| crystal | theory | areal energy density of the interface [J m⁻²] |
|---|---|---|
| 6H-SiC (000-1)–NiAl interface | r²SCAN | 2.10 |
| Si (111)–Zr3Si2 interface | r²SCAN | 0.77 |